transition-state theory on RPBE//r²SCAN+rVV10 gives the reaction O-H* + TiCl4 → O-TiCl3* + HCl (first ligand exchange) on chlorinated α-Al2O3(0001) with 5.1 terminal Cl and 5.1 bridging OH per nm² (periodic cell with a 1.37 nm² cross section) (remark: r2SCAN+rVV10 missed its lab check on barriers) a log10 of the rate of crossing the barrier in s⁻¹ (from the gas at 1 Torr, per free site, 100 °C) of -39.8, a log10 of the rate of crossing the barrier in s⁻¹ (from the gas at 1 Torr, per free site, 200 °C) of -30.9, a log10 of the rate of crossing the barrier in s⁻¹ (from the gas at 1 Torr, per free site, 300 °C) of -25.0 and a log10 of the rate of crossing the barrier in s⁻¹ (from the gas at 1 Torr, per free site, 400 °C) of -20.8. DD-r²SCAN gives O on As's site next to interstitial H in zinc-blende GaAs [F-43m] (net spin 1 μB at charge +1 and 0 μB at charge 0, in a metastable form at charge 0) (remark: one charge is never the lowest (negative U); it has rearranged away from the named sites; one vibration describes it poorly; such values missed their lab check) an effective phonon energy (charge +1, along the +1/0 configuration coordinate) of 13 meV, a Huang Rhys factor (charge 0, from the geometry of charge +1) of 42, an effective phonon energy (charge 0, along the +1/0 configuration coordinate) of 13 meV and an emission width at 0 K (electron capture at charge +1) of 0.10 eV. RPBE on rescaled rev-vdW-DF2 geometries predicts that a substitutional Pd impurity at a lattice site 4.7 Å beneath the (111) surface of Al (remark: the same calculation in rev-vdW-DF2 missed its lab check on pure metals) has a substitution energy (Pd taken from solid Pd, Al returned to solid Al) of -1.45 eV. LAK on r²SCAN geometries predicts that a Ga atom (bonded to 4 O at 1.81 to 1.89 Å) in amorphous In-Ga-Zn oxide (In:Ga:Zn = 1:4:1) (defect-free, quenched sample 4) (remark: such values missed their lab check; a learned potential made the glass) has a quadrupole coupling C_Q of ⁷¹Ga of 18.2 MHz. rev-vdW-DF2 predicts that an ordered monolayer of the amine C4H11N (R-NH2 → RNH2*, R = butyl) on bare AlN(10-10) (3.24 molecules per nm², 1 per cell) (remark: protons moved, so the layer isn't quite the equation's product) has a number of gauche bonds in the tails of 0 per cell, a mean number of bonds to the surface of 1 per molecule and a bond length from the molecule's N to the surface's Al of 1.82 Å. RPBE predicts that Ta at the Σ13 (431)[-111] STGB in fcc Cu (1 solute atom per 0.98 nm²) (remark: the same calculation in r2SCAN missed its lab check) has a segregation energy from a substitutional site in bulk Cu (negative if bound) (most stable site) of -0.57 eV. ωB97X-D3(BJ) gives the precursor complex for the gas-phase AlH(CH3)2 + GeH2 → Al(GeH3)(CH3)2 insertion (singlet state) a Al-H distance (bond that the reaction breaks) of 1.58 Å, a Al-H Mayer bond order (bond that the reaction breaks) of 0.96, a Al-Ge distance (bond that the reaction forms) of 2.62 Å, a Al-Ge Mayer bond order (bond that the reaction forms) of 0.40, a Ge-H distance (bond that the reaction forms) of 3.57 Å and a Ge-H Mayer bond order (bond that the reaction forms) of 0.00. rev-vdW-DF2 gives the reaction CH* → C* + H* on Al-terminated γ-TiAl(110) precovered with 15.3 Al per nm² (simulation cell of 1.37 nm² in the surface plane) (remark: this method missed its lab check on clean surfaces' barriers) an activation barrier from the adsorbed reactant of 1.54 eV, a reverse activation barrier from the separately adsorbed products of 1.80 eV and an energy of the transition state less that on the clean surface, both relative to the gas of 0.79 eV. HSE06 on r²SCAN+rVV10 geometries predicts that Al0.75Sc0.25N in the flat-layer P6_3/mmc-type hexagonal structure (planarity imposed), cation sites 6.25% occupied by Si and 2.08% vacant for charge neutrality (in-plane lattice fixed to that of wurtzite (0001) at -2% biaxial strain, one Al32Sc12Si3N48 special quasirandom structure) (remark: not checked against measurements) has a highest filled level relative to the wurtzite film's (aligned at the anions) of 0.42 eV and a lowest empty level relative to the wurtzite film's (aligned at the anions) of -0.36 eV. ωB97X-D3(BJ) predicts that the gas-phase protolysis MoHCp(CO)3 + HI → MoCpI(CO)3 + H2 has a reaction entropy at 298 K and 1 bar of -33.1 J/(mol K) and a zero-point contribution to the reaction enthalpy of -4.3 kJ/mol. B2GP-PLYP-D3(BJ)//ωB97X-D3(BJ) predicts that the gas-phase dissociation SiCl3(hmds) → SiCl2(hmds) + Cl (hmds: bis(trimethylsilyl)amido) (remark: not checked against measurements) has a bond dissociation energy at 0 K of 4.60 eV. LAK on r²SCAN geometries gives an O atom (bonded to 2 Ga and 1 Zn at 1.84 to 2.03 Å) in amorphous Ga-Zn oxide (Ga:Zn = 5:1) (defect-free, quenched sample 7) (remark: such values missed their lab check; a learned potential made the glass) a quadrupole coupling C_Q of ¹⁷O of -5.22 MHz. HSE06 on r²SCAN geometries gives an O atom (bonded to 2 Ga and 2 Zn; to 2 Ga and 1 Zn without the defect; 3.05 Å from the defect) at an O vacancy holding one H (charge +1; as H on metal; the missing O was bonded to 2 Ga and 1 Zn; nearest metals Ga at 1.6 Å, Ga at 2.0 Å, Zn at 2.5 Å, Zn at 3.1 Å and Zn at 3.3 Å) in amorphous Ga-Zn-O with Ga:Zn = 1:1 (remark: such values missed their lab check; a learned potential made the glass) a quadrupole coupling C_Q of ¹⁷O of 3.39 MHz. DD-PBE0 on HSE06 geometries predicts that Os on the Ga site in zinc-blende GaP [F-43m, #216] (charge 0, spin 1/2, about C3v symmetry, nucleus: Os with 4 P at 2.27 to 2.30 Å, part of the defect and with the most spin) (remark: transition-metal guests' couplings missed their lab check; the orbital term is left out, and may be large; the isotropic part lacks core polarization) has an axial ¹⁸⁹Os hyperfine coupling b (A∥ = a + 2b) of 86.7 MHz. rev-vdW-DF2 gives an ordered monolayer of the sulfonic acid C8H18O3S (R-SO3H → RSO3* + ½ H2, R = octyl) on Rh(111) (clean surface) (surface density 4.02 molecules per nm², 1 in each cell) (remark: this kind of calculation missed its lab check) a monolayer thickness (from the uncoated surface's top atom to the molecules', not counting H) of 10.5 Å. GGA-PBEsol predicts that the band of the Si-Cl stretch of Cl bonded to Si (the lower in wavenumber of 2 such; one mode per cell) at the reacting site after the step O-Si(SiCl3)Cl2* + H2O → O-Si(SiCl3)Cl(OH)* + HCl (earlier: Si2Cl6 binds at O-H and loses Cl as HCl; SiCl3 = trichlorosilyl) on amorphous InGaZnO4 with 6.9 OH per nm² (1.2 nm² cell) (remark: not checked against measurements; one small patch, and a learned potential made the glass; another conformer than in r2SCAN+rVV10; the product may have lower forms; rough, from few k-points) has an infrared intensity (per cell, summed over both in-plane directions) of 84 km/mol.